| Formula | Symmetry | Functional | Result |
|---|---|---|---|
| MgTa<sub>2</sub>Ir<sub>3</sub> | P4/mmm | r2SCAN | states at the Fermi level 0.62 per eV per atom |
| Ca<sub>2</sub>InRuO<sub>6</sub> | C2/m | r2SCAN | elastic constant (C44) 75.5 GPa; elastic constant (C55) 78.6 GPa; elastic constant (C66) 36.7 GPa; elastic constant (C15) -1.7 GPa; elastic constant (C25) -16.1 GPa; elastic constant (C35) -20.7 GPa |
| GdCu(SeO<sub>3</sub>)<sub>2</sub>Cl | P-1 | r2SCAN+U | nearest neighbours (Se–O) 1.69 Å; nearest neighbours (Cu–O) 1.92 Å; nearest neighbours (Cu–Cl) 2.31 Å; nearest neighbours (Gd–O) 2.32 Å |
| HoBi(AsO4)2 | I-4m2 | r2SCAN | volume 14 Å³ per atom |
| Ba<sub>4</sub>Ag<sub>2</sub>Mn<sub>2</sub>O<sub>2</sub>(AsO<sub>3</sub>)(AsO<sub>4</sub>)<sub>3</sub> | P1 | r2SCAN+U | formation energy -2.1 eV per atom |
| Dy<sub>2</sub>O<sub>2</sub>(CN<sub>2</sub>) | P-3m1 | r2SCAN | mean Bader charge (Dy) 2.18 e; mean Bader charge (C) 1.76 e; mean Bader charge (O) -1.40 e; mean Bader charge (N) -1.66 e |
| Y<sub>3</sub>Cu<sub>4</sub>Zn<sub>4</sub> | Immm | r2SCAN | states at the Fermi level 0.74 per eV per atom |
| La<sub>4</sub>Pd<sub>3</sub>Ga | Pmm2 | r2SCAN | colour CIELAB (L*) 76; colour CIELAB (a*) 1; colour CIELAB (b*) 6; colour CIELAB (C*) 6 |
| MnIr<sub>3</sub> | I4/mmm | r2SCAN | interband ε2 (3 eV) 26; interband ε2 (5 eV) 7.0 |
| YbMn<sub>6</sub>Ge<sub>6</sub> | Amm2 | r2SCAN | electrons per atom (filled shells, Yb 5d) 2.3; band centre from the Fermi level (filled shells, Yb 5d) -4.41 eV; electrons per atom (filled shells, Yb 4f) 13.7; band centre from the Fermi level (filled shells, Yb 4f) -0.36 eV; electrons per atom (filled shells, Mn 3d) 5.7; band centre from the Fermi level (filled shells, Mn 3d) -2.75 eV |
| Na<sub>3</sub>Tb<sub>2</sub>TmS<sub>6</sub> | C2/m | r2SCAN | electron mass (along b) 0.49 m_e; electron mass (along a) 0.49 m_e; electron mass (normal to the ab plane) 0.72 m_e |
| CuTiTaS<sub>4</sub> | Imma | r2SCAN | states at the Fermi level 0.45 per eV per atom |
| C<sub>26</sub>H<sub>36</sub>Al<sub>2</sub>Cl<sub>6</sub>N<sub>2</sub> | P-1 | r2SCAN+rVV10 shifted to the HSE06 gap | refractive index at 589 nm (at 48° from c) 1.33; refractive index at 589 nm (at 37° from a) 1.64; refractive index at 589 nm (nearly perpendicular to the ac plane) 1.76 |
| ScZr<sub>3</sub>Ir<sub>2</sub> | Pmc2<sub>1</sub> | r2SCAN | electrons per atom (filled shells, Sc 3d) 1.8; band centre from the Fermi level (filled shells, Sc 3d) -1.89 eV; electrons per atom (filled shells, Zr 4d) 3.0; band centre from the Fermi level (filled shells, Zr 4d) -2.29 eV; electrons per atom (filled shells, Ir 5d) 7.9; band centre from the Fermi level (filled shells, Ir 5d) -3.18 eV |
| Hf2WPd | P4/mmm | r2SCAN | nearest neighbours (Hf–W) 2.84 Å; nearest neighbours (Hf–Pd) 2.90 Å |
| Pt<sub>3</sub>Ag<sub>4</sub> | C2/m | r2SCAN | mean Bader charge (Pt) -0.24 e; mean Bader charge (Ag) 0.18 e |
| TaPt<sub>2</sub>Se<sub>3</sub> | P2<sub>1</sub>/m | r2SCAN+rVV10 | states at the Fermi level 0.35 per eV per atom |
| Ba<sub>8</sub>CaB<sub>6</sub>N<sub>12</sub> | Pm-3m | r2SCAN shifted to the HSE06 gap | refractive index at long wavelengths 2.04; electronic permittivity 4.14; refractive index at 589 nm 2.11; Abbe number 19; onset of direct absorption at 1 per μm 3.71 eV; calculated onset above band gap 0.45 eV |
| ZrVCu2Ge4 | P4mm | r2SCAN | volume 15 Å³ per atom |
| Ba<sub>2</sub>AmSbO<sub>6</sub> | R-3 | r2SCAN | electrons per atom (filled shells, Ba 5p) 5.9; band centre from the valence band top (filled shells, Ba 5p) -13.06 eV; electrons per atom (filled shells, Am 6d) 1.3; band centre from the valence band top (filled shells, Am 6d) -4.50 eV; electrons per atom (filled shells, Am 5f) 6.3; band centre from the valence band top (filled shells, Am 5f) -0.84 eV |
| Ba2BiSb2 | Immm | r2SCAN+rVV10 | states at Fermi level with spin-orbit coupling 0.40 per eV per atom |
| CsK4Br5 | Immm | r2SCAN+rVV10 | hole mass (along b) 0.91 m_e; hole mass (along a) 6.9 m_e; hole mass (along c) 8.6 m_e |
| NiTiS<sub>2</sub> | Pnma | r2SCAN | interband ε2 (0.5 eV) 26; interband ε2 (0.75 eV) 41; interband ε2 (1 eV) 32; interband ε2 (1.25 eV) 21; interband ε2 (1.5 eV) 18; interband ε2 (2 eV) 15 |
| CaZnAl<sub>2</sub> | Cmcm | r2SCAN | states at the Fermi level 0.30 per eV per atom |